Simulation summary

*MoO₂I₂ → *MoO₂I + *I on NH*-precovered Mo(110), 10.7 NH* nm⁻² (1.12 nm² cell) was studied in harmonic transition-state theory on RPBE//rev-vdW-DF2 (remark: the layer rearranges into a higher form than its reference, and a lower one may exist; may be too fast, as any rise to the separated fragments isn't counted), where its log10 of the forward rate constant in s⁻¹ (200 °C) equals 5.2, its log10 of the forward rate constant in s⁻¹ (300 °C) equals 6.5, its log10 of the forward rate constant in s⁻¹ (400 °C) equals 7.4 and its log10 of the reaction probability per collision from the gas (300 °C, if the layer doesn't block it) equals -6.3. the surface reaction H₂O₂* → OOH* + H* on the (111) face of rhodium at an initial methylcyclopentadienyl (MeCp) coverage of 1.9 nm⁻² (1.57 nm² cell) was studied in harmonic transition-state theory on optB88-vdW//rev-vdW-DF2 (remark: the same calculation in rev-vdW-DF2 missed its lab check on clean surfaces' barriers), where its log10 of the forward rate constant in s⁻¹ (200 °C) equals 9.1, its log10 of the forward rate constant in s⁻¹ (300 °C) equals 9.8 and its log10 of the forward rate constant in s⁻¹ (400 °C) equals 10.2. Within harmonic transition-state theory on rev-vdW-DF2, the reaction Ru(Me-amd)2(CO)2* → Ru(Me-amd)(CO)2* + Me-amd* on Ru(0001) precovered with 5.0 H per nm² (1.59 nm² cell, Me-amd: N,N'-dimethylacetamidinate) (remark: this method missed its lab check on clean surfaces' barriers; the search may have missed a lower arrangement of the layer; may be too fast, as any rise to the separated fragments isn't counted) is found to have a log10 of the forward rate constant in s⁻¹ (200 °C) of 9.7, a log10 of the forward rate constant in s⁻¹ (300 °C) of 10.4 and a log10 of the forward rate constant in s⁻¹ (400 °C) of 10.9. the step Ir(CH₂CHCH₂)(CO)₃* + O* → Ir(CH₂CHCH)(CO)₃* + OH* on Ir(211) with a preadsorbed O coverage of 7.7 nm⁻² (1.82 nm² cell) was studied in harmonic transition-state theory on r2SCAN+rVV10//rev-vdW-DF2 (remark: the same calculation in rev-vdW-DF2 missed its lab check on clean surfaces' barriers; an adsorbed state may be short-lived; it may split as it lands; only an estimate, as no saddle converged; may be too fast, as any rise to the separated fragments isn't counted), where its log10 of the forward rate constant in s⁻¹ (200 °C, per site at unit coverages) equals 4.1, its log10 of the forward rate constant in s⁻¹ (300 °C, per site at unit coverages) equals 5.7 and its log10 of the forward rate constant in s⁻¹ (400 °C, per site at unit coverages) equals 6.8.